Computed values

Q: What does LDA+U give for Sr2CuF8 (space group C2/m)?
A: The magnetic moment per atom is 0.1 μB/atom.

Q: What does DFT (r2SCAN) give for Ru₂Al₁₁Pb (space group P1) (well-separated dopants) (remark: doubtful: the average over energy may be far from the value at the Fermi level itself, and can even change the other way)?
A: The DOS near EF (about ±0.4 eV) is 0.279 states/eV per atom.

Q: What does DFT (LDA) give for YSc2GaC (space group P4/mmm)?
A: The DOS near EF (about ±0.4 eV) is 0.453 states/eV per atom.

Task: estimate the DFT (PBEsol) result for the V₂CuGa(001) surface (space group P2₁/m) (8.3-Å-thick slab).
Answer: DOS near EF (about ±0.2 eV) 0.794 states/eV per atom

Task: estimate the DFT (PBEsol) result for a tin dopant on a gallium site (Sn(Ga)) in GaBSb₂ (space group R3m) (doped with 14.3% tin).
Answer: lattice constant a 4.009 angstrom, c lattice constant 20.18 angstrom, mean dopant-site bond length (CN = 4) 2.740 angstrom and per-atom volume change ΔV/V0 1.800 %

Task: estimate the hybrid DFT (HSE06) result for Zr₈Cu (space group I4/mmm).
Answer: DOS near EF (about ±0.2 eV) 0.987 states/eV per atom

Q: What does DFT (PBEsol) give for a titanium dopant on a niobium site (Ti(Nb)) (next to 2 As and 4 P) in TaNbAsP (space group P1) (site fraction 1/12)?
A: The theoretical energy gap between occupied and unoccupied states is 0.000 eV.

Task: estimate the hybrid DFT (HSE06) result for a neutral vacant phosphorus site (Va(P)) (site 5 of 5) in In₄Ga₂P₅As (space group Pm) (24-atom cell, μi = μi(pure element)) (remark: doubtful: it includes the strain energy of another functional's geometry).
Answer: ΔEf 2.7 eV

Task: estimate the hybrid DFT (HSE06) result for HfSc5Ru4Ni2 (space group I4/mmm).
Answer: formation energy from the elements -0.8 eV per atom

Q: What does DFT (PBEsol) give for N substituting for O (site 3 of 7) in GeSi4O10 (space group Cm) (1 in 20)?
A: The net spin magnetisation per cell is 1 μB and the largest local magnetic moment (spin contribution) is 0.569 μB.

Q: What does DFT (PBEsol) give for the Sc₃VRu₄(110) surface (space group P4/mmm) (8.8-Å-thick slab)?
A: The surface formation energy is 2.2 J/m2.

Task: estimate the HSE03 result for a neutral carbon antisite on the silicon site (C(Si)) in CeCr₂CSi₂ (space group P4/mmm) (periodic cell with 24 atoms).
Answer: DOS near EF (about ±0.4 eV) 0.669 states/eV per atom